First-principles data

The (010) surface of CoPSe (space group Pca21) (11.1 Å film) was studied in HSE06 hybrid DFT, where its computed direct band gap equals 1.592 eV.

Within HISS, a slab model of the (110) surface of CaSnO$_{3}$ (calcium metastannate) (roughly 12 angstroms thick, using the ordered phase's crystallographic axes, outermost calcium atoms replaced by barium) (remark: doubtful: the cells may differ in a second way, such as a distortion that only some of them made, so their differences needn't come from the stated change) is found to have an EA of 1.7 eV.

Al$_{4}$Mn$_{5}$Ta (space group P4/mmm) was studied in r2SCAN meta-GGA (remark: doubtful), where its formation energy per atom equals -0.2 eV per atom.

A phosphorus substitutional on carbon in AlZrSc$_{2}$C (space group P4/mmm) (1-in-6 replacement) was studied in HSE03, where its DOS within ~0.4 eV of E$_{F}$ equals 0.366 states/eV per atom.